Ag3CrTe4 (space group P-43m) / LDA / lowest optical phonon at the zone centre (negative if imaginary) 29.09 cm⁻¹
CSiTi2 (space group P63/mmc), ε_biax = +0.5% in the (0001) plane / r²SCAN (remark: doubtful) / density of states within about 0.2 eV of the Fermi level 0.374 states/eV per atom
Ta2Rh (space group I4/mcm), on the lattice of Ta2Co / HSEsol / density of states within about 0.2 eV of the Fermi level 0.466 states/eV per atom
Li2SbSc (space group P4/mmm), in the ScAg2Sb lattice / r²SCAN / density of states within about 0.2 eV of the Fermi level 0.273 states/eV per atom / mean Fermi velocity 4.254 10⁵ m/s / Drude plasma energy (mean over directions) 2.778 eV / Drude plasma energy (in the basal plane) 3.119 eV / Drude plasma energy (along c) 1.921 eV / resistivity times mean free path, ρλ (mean over directions) 31.41 10⁻¹⁶ Ω m²
LiMg2NS (space group P4/mmm) / r²SCAN / hole mass (harmonic mean over directions) 0.605 m_e / median energy of the optical transitions 6.626 eV
CaO2Sr (space group R-3m) / evGW@r2SCAN / calculated smallest direct gap 6.653 eV
CuGeSc (space group P-62m) / r²SCAN / energy of formation -0.7 eV per atom
B4Mn2Zr (space group Imm2) / MACE-MPA-0 (machine-learned potential) (remark: doubtful: it relaxed to a cell whose proportions differ from the given one's by over 8%) / transverse speed of sound in a polycrystal 4.726 km/s / elastic Debye temperature 746.5 K
CsBe4As3 (space group P4/mmm) / r²SCAN / hole mass (harmonic mean over directions) 0.282 m_e
CoFe3Ni (space group Cmcm) / EAM (force field) (remark: doubtful: it relaxed to a cell whose proportions differ from the given one's by over 8%) / bulk modulus 163 GPa
MgO2Zn (space group I41/amd), [001] axis strained by -2.4%, remaining dimensions unchanged / rigid-ion Morse (force field) / energy relative to the unstrained cell 5.892 meV/atom / uniaxial stress, positive in tension -8.990 GPa
SnSiC (space group P-3m1), +3% uniaxial strain along [1-100], other dimensions held / SOGGA / density of states within about 0.2 eV of the Fermi level 0.143 states/eV per atom / energy relative to the unstrained cell 8.839 meV/atom / uniaxial stress, positive in tension 5.307 GPa
Ti2WIn (space group P4/mmm), +2% uniaxial strain along [110] / TM / calculated band gap 0.0 eV
FrAgCu2TeSe (space group Cm), 1 + 1 superlattice / r2SCAN+D3(BJ)-ATM / mean electron mass 0.46 electron masses
wurtzite BeS (space group P63mc), -1.5% biaxial strain in the (11-20) plane / SevenNet-l3i5+D3(BJ) (machine-learned potential) / lowest optical phonon at the zone centre (negative if imaginary) 145.1 cm⁻¹
CoLa2NiO6 (space group R-3) / r²SCAN / volume 11 Å³ per atom